DFT results

Crystal  Symmetry  Theory  Result  measured
TlDyS2  R-3m  r²SCAN+rVV10  mass density 6.98 g/cm³; energy relative to the most stable decomposition products -33 meV/atom  -
Ba₅In₂Al₃Sn  P6̄m2  DFT-r2SCAN  mass density 4.96 g/cm³; energy relative to the most stable decomposition products -1 meV/atom; E_coh 3.17 eV atom⁻¹; DOS at the Fermi level 0.39 per eV per atom  -
InGaAs2  I-42d  r²SCAN+rVV10  mass density 5.52 g/cm³; energy relative to the most stable decomposition products 8 meV/atom; E_coh 3.34 eV atom⁻¹  -
Zr₃InN  Pm3̄m  r²SCAN+rVV10  mass density 7.35 g/cm³; energy relative to the most stable decomposition products 98 meV/atom; E_coh 6.08 eV atom⁻¹; DOS at the Fermi level 0.80 per eV per atom  -
BiSe2  C2/m  vdW-DF-cx  mass density 7.57 g/cm³; energy relative to the most stable decomposition products 19 meV/atom  -
Ti₂Be₃Zn  P6₃/mmc  DFT-r2SCAN  mass density 4.35 g/cm³; energy relative to the most stable decomposition products 11 meV/atom; E_coh 3.96 eV atom⁻¹; DOS at the Fermi level 0.40 per eV per atom  -
Fe₅Al₆  I4/mmm  DFT-r2SCAN  mass density 5.40 g/cm³; energy relative to the most stable decomposition products 53 meV/atom; E_coh 4.28 eV atom⁻¹; DOS at the Fermi level 0.36 per eV per atom  -
LiMgSb  P63mc  r²SCAN+rVV10  mass density 3.53 g/cm³; energy relative to the most stable decomposition products 75 meV/atom; E_coh 2.68 eV atom⁻¹  -
Ta₅W₂  R3̄m  DFT-r2SCAN  mass density 17.41 g/cm³; energy relative to the most stable decomposition products 5 meV/atom; E_coh 8.02 eV atom⁻¹; DOS at the Fermi level 0.94 per eV per atom  -
Rh3B  Cmcm  DFT-r2SCAN  mass density 11.07 g/cm³; energy relative to the most stable decomposition products 21 meV/atom; E_coh 5.84 eV atom⁻¹; DOS at the Fermi level 0.96 per eV per atom  -
HfZr3O  Pm-3m  r²SCAN+rVV10  mass density 8.42 g/cm³; energy relative to the most stable decomposition products 38 meV/atom; E_coh 6.71 eV atom⁻¹; DOS at the Fermi level 0.67 per eV per atom  -
BaPt₂Al₅  Immm  DFT-r2SCAN  mass density 6.88 g/cm³; energy relative to the most stable decomposition products -48 meV/atom; E_coh 4.79 eV atom⁻¹; DOS at the Fermi level 0.27 per eV per atom  -
PmAgSb2  P4/nmm  r²SCAN+rVV10  mass density 8.23 g/cm³; energy relative to the most stable decomposition products -66 meV/atom; DOS at the Fermi level 0.22 per eV per atom  -
CaMn2Ge2  I4/mmm  DFT-r2SCAN  mass density 5.19 g/cm³; energy relative to the most stable decomposition products -77 meV/atom; E_coh 3.78 eV atom⁻¹; DOS at the Fermi level 0.25 per eV per atom  -
BaMgNi₂  Pmma  DFT-r2SCAN  mass density 5.26 g/cm³; energy relative to the most stable decomposition products 168 meV/atom; E_coh 3.22 eV atom⁻¹; DOS at the Fermi level 0.66 per eV per atom  -
Y3Tl  P63/mmc  DFT-r2SCAN  mass density 6.72 g/cm³; energy relative to the most stable decomposition products 62 meV/atom; E_coh 3.87 eV atom⁻¹; DOS at the Fermi level 0.72 per eV per atom  -
ScAlN2  P63mc  r²SCAN+rVV10  mass density 3.69 g/cm³; E_coh 6.14 eV atom⁻¹  -
CdZn₂Te₃  Cc  DFT-r2SCAN  mass density 5.66 g/cm³; energy relative to the most stable decomposition products 6 meV/atom; E_coh 2.37 eV atom⁻¹  -
LaNiSi2  Cmcm  DFT-r2SCAN  mass density 5.85 g/cm³; energy relative to the most stable decomposition products -25 meV/atom; E_coh 5.31 eV atom⁻¹; DOS at the Fermi level 0.41 per eV per atom  -
Ca₄Pd₄Si₃  C2/c  DFT-r2SCAN  mass density 5.09 g/cm³; energy relative to the most stable decomposition products -20 meV/atom; E_coh 4.37 eV atom⁻¹; DOS at the Fermi level 0.35 per eV per atom  -
NaOCN  R3m  DFT-r2SCAN  mass density 1.94 g/cm³; energy relative to the most stable decomposition products 79 meV/atom; E_coh 5.12 eV atom⁻¹  density 1.937 g/cm³ (F5_1 type)
Sr₂TcO₄  I4/mmm  DFT-r2SCAN  mass density 5.73 g/cm³; energy relative to the most stable decomposition products -19 meV/atom; E_coh 5.65 eV atom⁻¹  -
TiSn7O16  Immm  DFT-r2SCAN  mass density 6.61 g/cm³; energy relative to the most stable decomposition products 15 meV/atom; E_coh 5.08 eV atom⁻¹  -
V₃MoO₆  R3  r²SCAN+U  mass density 5.40 g/cm³; energy relative to the most stable decomposition products 14 meV/atom  -